DFT results

AgNiAsCl [R3m] was studied in SevenNet-0 (machine-learned potential) (remark: doubtful: it relaxed to a cell whose proportions differ from the given one's by over 8%; without LO-TO splitting), where its maximum zone-center phonon frequency (no LO-TO splitting) equals 280 cm^-1.
Ge4SSe3 [Pm] (+3.6% strain along [100], no Poisson relaxation) was studied in DFT (LDA), where its ΔE vs. the undeformed cell equals 3.274 meV atom⁻¹ and its uniaxial stress (tension positive) equals 1.577 GPa.